Calculated properties

r²SCAN+rVV10 gives HF adsorbed on α-cristobalite SiO₂(101) with 4.9 Si-CH₃ per nm² (coverage 0.61 per nm², intact) a deformation energy of the substrate of 0.06 eV, an E_def(adsorbate) of 0.02 eV, an adsorbate-slab interaction energy, excluding deformation energies of -0.55 eV, a nonlocal correlation contribution to the adsorption energy (dispersion) of -0.09 eV, a ZPE change on adsorption of 0.07 eV and a highest harmonic wavenumber of the adsorbate of 3606 cm^-1.